Formula	Symmetry	System	Method	Result
MoPd2Si3	Pmc21, #26	(010) face, 18.3 Å film	DFT-r2SCAN	work function 4.12 eV
Sc4InAlN6	P2/m, #10	O_i⁰ center, 24-atom cell, from the pure elements	DFT-r2SCAN	formation energy 0.22 eV